Simulation summary

Q: What does HSE06 hybrid DFT give for a substitutional W impurity at the Hf site paired with a substitutional Ga impurity at the Hf site in ordered Hf₀.₅Zr₀.₅O₂ (Pc) (polar orthorhombic phase, Hf and Zr in alternate (001) planes, charge 0, spin 1/2, about C1 symmetry, nucleus: Zr with 7 O at 2.02 to 2.32 Å, 3.46 Å from the atom with the most spin) (remark: hardly checked against measurements for such a metal; the isotropic part is numerically unsure by about 3 MHz; the isotropic part lacks core polarization)?
A: The ⁹¹Zr isotropic hyperfine coupling constant is -10.5 MHz.

Q: What does HSE06 hybrid DFT give for GeO₂/Ge(110) interface with a nearby oxygen vacancy (a-GeO₂ side, 4.4 Å from interface 1, site with 2 Ge nearest neighbors) (remark: one site in one model; a metastable level; this method missed its lab check)?
A: The ε(+2/+1) − E_VBM, Ge is 0.10 eV, the CTL (+2/+1) depth below the Ge CBM is 0.57 eV, the trap energy ET − EV for the +2/+1 transition, with respect to the a-GeO₂ valence band is 3.37 eV and the conduction band minimum of amorphous GeO₂ minus the (+2/+1) charge transition level is 1.81 eV.